Compound	System	Functional	Nearest-neighbour distance d_NN of Se (neighbour: Ga), charge +1 [angstrom]	Se dopant offset from the lattice site at q = +1 [angstrom]
wurtzite GaN	selenium-on-nitrogen substitution (SeN)	r2SCAN	2.29	0.06